Calculated properties

LaYO$_2$Te [I4mm], -0.8% biaxial strain in the (001) plane
functional: r2SCANh
calculated direct band gap: 3.292 eV

Ca$_2$MgSi$_2$O$_7$ [P-42$_1$m]
functional: DD-PBE0
calculated direct band gap: 8.371 eV
median energy of optical excitations: 15.10 eV